| compound | symmetry | method | remark | calculated widest gap near the Fermi level [eV] | calculated gap between filled and empty levels [eV] |
|---|---|---|---|---|---|
| monoclinic UPd2S4 | C2/c | DFT (PBEsol) | doubtful: the moment doesn't fit the electron count, so bands are partly filled on this k-mesh | 0.349 | 0.000 |